Calculations on Pd6CoFe (P4/mmm) (at 2.5 GPa) with DFT-PBEsol yield a density of states N(E) averaged over approximately EF ± 0.2 eV of 1.299 states/eV per atom, a near-EF spin polarization of -61.31 % and a maximum local spin moment of 3.257 μB.

In experiments on ZnTe (cubic, F-43m), the band gap is 2.2 eV (298 K). Calculations on ZnTe (P63/mmc) (initial space group Cmcm) with DFT-PBEsol yield a calculated band gap Eg of 0.00 eV.

Calculations on Y2GeO5 (C2/c) with BLYP (remark: doubtful: it includes the strain energy of another functional's geometry) yield a formation enthalpy of -3.08 eV per atom.

Calculations on Sn3S5Te (P3m1) (on the lattice of Zr3S5Te) with TM yield a density of states N(E) averaged over approximately EF ± 0.2 eV of 0.178 states/eV per atom.

With DFT (r2SCAN), we obtain for Al2CuPt2CoMo2 (P-4m2) (remark: doubtful: a missing or small moment may come from starting with too little spin, or none) a cell volume per atom of 14.2 Å3/atom.

Calculations on TaZrSi (I4/mmm) with GAM yield a calculated band gap Eg of 0.00 eV.

With DFT-PBEsol, we obtain for CrPbF6 (R-3) a formation enthalpy of -2.50 eV per atom.

With DFT (r2SCAN), we obtain for ZnCr4Mo (F-43m) a density ρ of 8.136 g/cm³, a ⟨dNN⟩ of 2.491 Å, an a-axis length of 6.705 Å and an average distance from the Zn site to its 16 nearest neighbors of 2.809 Å.

With HSE06+D3, we obtain for C10H14O4Pt (P-1) (-0.8% biaxial strain in the (001) plane) a calculated smallest direct gap of 3.697 eV, a strain energy Es of 0.351 meV atom⁻¹ and a half-trace of the in-plane stress tensor (compression negative) of -0.267 GPa.

With optB86b-vdW+SOC, we obtain for CoIr2Nb (P4/mmm) a density of states N(E) averaged over approximately EF ± 0.2 eV of 0.524 states/eV per atom.

Calculations on Be7MgS5Se3 (P3m1) with DFT (r2SCAN) yield a strong-absorption onset (α = 10 μm⁻¹) of 5.245 eV, a reflectivity at 589 nm of 16.60 %, an index of refraction n for 589 nm light of 2.375, an Im(ñ) at 589 nm of 0.000, an index of refraction n for 193 nm light of 3.893 and an Im(ñ) at 193 nm of 1.280.

With hybrid DFT (HSE06), we obtain for Sn2MnZr6 (P-62m) (at 2 GPa) a density of states N(E) averaged over approximately EF ± 0.2 eV of 0.819 states/eV per atom.

With MACE-MPA-0 (machine-learned potential), we obtain for AlGaIn2Sb4 (Amm2) (+1% equibiaxial strain in (001), other strain components zero) a strain energy Es of 1.980 meV atom⁻¹ and a half-trace of the in-plane stress tensor (compression negative) of 0.945 GPa.

With PBEsol+DMFT, we obtain for AuNi2Fe (R-3m) ((0001)-plane biaxial strain: -1.5%) a largest persistent d-electron local moment in the paramagnet of 2.476 μB and a maximum equal-time d-shell moment of 2.725 μB.

Calculations on In3Al3Rh2 (Pmc21) (at 4 GPa) with DFT (LDA) yield a density of states N(E) averaged over approximately EF ± 0.4 eV of 0.355 states/eV per atom.

With rVV10, we obtain for C4H12F4O2S2Pb2 (P-1) (at 4.5 GPa) (remark: doubtful) a conduction-band effective mass of 1.10 m₀.

Calculations on CuCo3Se4S4 (C2/m) (strained +4.5% in shear between [010] and [100]) with DFT-PBEsol yield a density of states N(E) averaged over approximately EF ± 0.4 eV of 0.542 states/eV per atom, a strain energy Es of 2.730 meV atom⁻¹ and a shearing stress of 1.187 GPa.

With revM11, we obtain for HgZnMg2Te4 (Aem2) a calculated band gap Eg of 6.17 eV.

With hybrid DFT (HSE06), we obtain for IrSbTe (P213) (+2% biaxial strain in the (111) plane, other dimensions held) a calculated smallest direct gap of 1.661 eV, a reciprocal of the direction-averaged inverse hole effective mass of 0.259 m₀, a strain energy Es of 17.19 meV atom⁻¹ and a half-trace of the in-plane stress tensor (compression negative) of 6.016 GPa.

With DFT-PBEsol, we obtain for Pt3Pd3Rh2 (C222) a cell volume per atom of 14.4 Å3/atom.

Calculations on Al2Mn3Si (Cmmm) with PET-OMat-S (machine-learned potential) yield a minimum optical phonon frequency ω_min at the Γ point (imaginary modes negative) of 192.6 cm-1.

Calculations on GaHf4GeSi2 (P-6m2) with DFT (r2SCAN) yield a compression modulus of 113 GPa.

Measurements on unstrained LiNbO3 (R3c) find an optical gap of 3.68 eV (direct, stoichiometric composition). With hybrid DFT (HSE06), we obtain for ferroelectric LiNbO3 (R3c) (+4.5% shear strain between [0001] and [11-20]) a calculated band gap Eg of 5.02 eV.

Calculations on C2H8CoN2O4Te2 (P21/c) (at 8 GPa) with DFT (r2SCAN) yield a maximum local spin moment of 2.541 μB.